First-principles data

Compound; Case; Functional; Remark; Result
gaseous MoCl4(OEt); name: tetrachloro(ethoxo)molybdenum; binary-encounter-Bethe (BEB) theory on Hartree-Fock orbitals with an ωB97M-V threshold; "not checked against measurements; its ionization threshold is unsure"; total ionization cross section at an incident electron energy of 10 eV 0.0719 Å²
wurtzite ZnO; vacancy–S defect pair (V_Zn–S_O), charge +1, spin 1/2, about C1 symmetry, nucleus: Zn with 4 O at 1.94 to 1.98 Å, 3.57 Å from the atom with the most spin; HSE06; the isotropic part lacks core polarization; "principal component of A(⁶⁷Zn) with the smallest absolute value -4.78 MHz; middle ⁶⁷Zn A-tensor principal value (ordered by magnitude) -6.66 MHz; principal component of A(⁶⁷Zn) with the largest absolute value -8.38 MHz"
elementary step Al(CH3)Cl2* + * → Al(CH3)Cl* + Cl* on NiAl(100) with Al termination; -; RPBE//rev-vdW-DF2; -; "intrinsic activation energy of the surface step, from the adsorbed reactant 0.22 eV; energy of the activated complex relative to the reactant in the gas phase -1.49 eV"
ferroelectric orthorhombic (Pca2_1) Hf0.5Zr0.5O2 with 1.56% uncompensated oxygen vacancies (per O site); (111) thin film, in-plane biaxial strain +2%, one Hf16Zr16O63 quasirandom supercell, homogeneous ferroelectric switching along the polar/spacer layer-exchange path; GGA-PBEsol; "not checked against measurements; another path to the same state is lower"; polarization switching barrier 79.6 meV per formula unit